Computed values

orthorhombic VWNbC₃ (Amm2, #38) by MS-B86bl => N(E) within ~0.2 eV of EF 0.690 states/eV per atom
cubic WGe (P2₁3, #198), ε_[111] = -3%, uniaxial by MS-B86bl => N(E) within ~0.2 eV of EF 0.597 states/eV per atom
tetragonal Ag₂Hf (P4/nmm, #129) by OFR2 (remark: doubtful) => N(E) within ~0.2 eV of EF 0.274 states/eV per atom
orthorhombic AlGaCuZn (Cmme, #67) by HSE => N(E) within ~0.2 eV of EF 0.257 states/eV per atom